{"compound": "Ca₂Pd₄PAs₃", "space_group": "P-4m2", "system": "Caᵢ×, 40-atom supercell", "method": "r2SCAN", "N(E) within ~0.4 eV of EF [states/eV per atom]": 0.358}